Simulation summary

Crystal; Space group; Case; Functional; Result
SmCo2B2; I4/mmm; -; mBEEF; "density of states within about 0.2 eV of the Fermi energy 0.757 states/eV per atom; spin polarization near EF 53.60 %; highest spin moment of any atom 5.397 μ_B"
Au-Ag compound AuAg; Pmma; (001) slab, t_film = 5.0 Å; GGA-PBEsol; density of states within about 0.2 eV of the Fermi energy 0.249 states/eV per atom